Computed values

We ran r²SCAN on a (011̄5)-oriented surface of B₂CZr₂ (R3̄m, rhombohedral) and found that its WF is 3.9 eV.